DFT results

The complex formed by a substitutional silicon impurity at the zirconium site and a substitutional carbon impurity at the oxygen site in monoclinic zirconia in P21/c, monoclinic (charge -1, spin 1/2, on the O site with 4 Zr at a mean 2.21 Å, about C1 symmetry, nucleus: Zr with 6 O at 2.07 to 2.31 Å and 1 C at 2.57 Å, 2.57 Å from the atom with the most spin) was studied in r2SCAN on HSE06 geometries (remark: this charge is never the stable one), where its C_Q(⁹¹Zr) equals -30.7 MHz and its net spin within the atom's Voronoi cell equals 0.014 electrons.